Calculated properties

reaction Ru(CH2CHCHCH2)(PhEt)* + O* → Ru(CH2CHCHCH)(PhEt)* + OH* on Ru(10-15) precovered with 5.9 O per nm², 1.69 nm² cell, PhEt: ethylbenzene | r2SCAN+rVV10//rev-vdW-DF2 (remark: the same calculation in rev-vdW-DF2 missed its lab check on clean surfaces' barriers; the layer rearranges into a higher form than its reference, and a lower one may exist; the search may have missed a lower arrangement of the layer) | ΔE‡ from the separately adsorbed reactants: 1.11 eV
elementary step CCCH<sub>2</sub>CH<sub>2</sub>C(O)O* + O* → CCCH<sub>2</sub>CHC(O)O* + OH* on Ir(100) | optB88-vdW//rev-vdW-DF2 (remark: the same calculation in rev-vdW-DF2 missed its lab check; the barrier may be too low, as DFT didn't follow the whole path) | ΔE‡ from the separately adsorbed reactants: 1.35 eV
TiI4* + SiCl3* → TiI3* + SiCl3I* on Si-terminated C49-phase TiSi2(021), indexed in the a < c < b setting | RPBE//rev-vdW-DF2 (remark: the surface itself rearranges; the barrier may be too low, as DFT didn't follow the whole path) | ΔE‡ from the separately adsorbed reactants: 1.32 eV
reaction of adsorbed Al(CH<sub>3</sub>)<sub>2</sub> with adsorbed CuI to form adsorbed Al(CH<sub>3</sub>)<sub>2</sub>I and an adsorbed copper atom on Al/Cu-terminated η2-CuAl(001), with cell axes ordered b < c < a | r2SCAN+rVV10//rev-vdW-DF2 (remark: the same calculation in rev-vdW-DF2 missed its lab check) | ΔE‡ from the separately adsorbed reactants: 0.83 eV